Computed values

Formula & Space group & Functional & Remark & ΔE (vs. R-3m phase) [meV atom⁻¹] \\
\hline
Bi & P63/mmc & rSCAN & doubtful: it includes the strain energy of another functional's geometry & 231.1 \\